Calculations on amorphous indium gallium zinc oxide (In:Ga:Zn = 5:1:6 in atomic ratio) with interstitial oxygen (at a site where it rests at charge 0 as a peroxide ion, with O bonded to In at 2.17 Å, Zn at 2.21 Å, In at 2.55 Å, and O bonded to In at 2.13 Å, In at 2.38 Å, In at 2.41 Å) with HSE06 (remark: a learned potential made the glass; not checked against measurements, and a related check on crystals missed; a single hole may be bound too weakly; one site in one model; a lower form of another sort isn't counted) yield a (1−/2−) double acceptor level below the conduction band of 1.41 eV and a (1−/2−) double acceptor level above the valence band of 0.67 eV.
Calculations on an O vacancy with one H inside, in amorphous InSbO (cation ratio In:Sb = 5:1) (site average) with HISS (remark: a learned potential made the glass; not checked against measurements; some of its traps are shallow in r2SCAN, and may ionise in a larger cell) yield a (1+/1−) transition level below the conduction band of -0.46 eV and an E_CBM − ε(+1/-1), with any energy-lowering hop made in each charge state of -0.76 eV.
Calculations on fluorine incorporated in place of oxygen in an amorphous InGaZnO₄ network quenched at 270 kelvin per picosecond (at an O site with original Zn–O bonds of 1.87 and 1.98 Å and In–O bonds of 2.08 and 2.22 Å) with DD-PBE0 (remark: a learned potential made the glass; not checked against measurements; one site in one model; one of its charges may have a lower form; includes a lasting rearrangement of the glass) yield a (1+/1−) transition level below the conduction band of -0.60 eV.
With HSE06, we obtain for interstitial arsenic in α-quartz GeO₂ (P3₁21) (remark: a lower state may be missing; the host's gap may be too narrow; this method missed its lab check) a (1+/1−) transition level below the conduction band of 1.33 eV.
With HISS, we obtain for an O vacancy holding one H in amorphous In-Ge oxide (In:Ge = 5:1) (mean over sites) (remark: a learned potential made the glass; not checked against measurements; some of its traps are shallow in r2SCAN, and may ionise in a larger cell) a (1+/1−) transition level below the conduction band of -0.55 eV and an E_CBM − ε(+1/-1), with any energy-lowering hop made in each charge state of -0.70 eV.
With HSE06, we obtain for a single N-for-O substitution in an amorphous oxide with cation composition In:Ga:Zn = 2:2:1 (3-fold O site, pre-defect distances 1.86/1.92 Å to Ga and 2.17 Å to In) (remark: a learned potential made the glass; not checked against measurements, and a related check on crystals missed; a single hole may be bound too weakly; one site in one model) a (1+/0) donor level below the conduction band of 0.83 eV and a (1+/0) donor level above the valence band of 1.64 eV.
With HSE06, we obtain for V_O in amorphous In-Si-O (In:Si = 14:1 at. ratio) (site average) (remark: a learned potential made the glass; not checked against measurements; the RPA puts such levels lower in energy; leaves out sites that trap nothing, so probably too deep for the whole film; some of its traps are shallow in r2SCAN, and may ionise in a larger cell) a (2+/0) transition level below the conduction band of -0.71 eV, an E_CBM − ε(+2/0), with any energy-lowering hop made in each charge state of -0.75 eV and a +2/0 transition level below the conduction band, with both charges kept at one site of -0.40 eV.
Calculations on V_O in a-In-Ga-Mg-O (In:Ga:Mg = 1:1:1) (site average) with HISS (remark: a learned potential made the glass; not checked against measurements; at some sites another trap is over 1 eV lower) yield a (2+/0) transition level below the conduction band of 0.64 eV, an E_CBM − ε(+2/0), with any energy-lowering hop made in each charge state of 0.51 eV and a +2/0 transition level below the conduction band, with both charges kept at one site of 0.77 eV.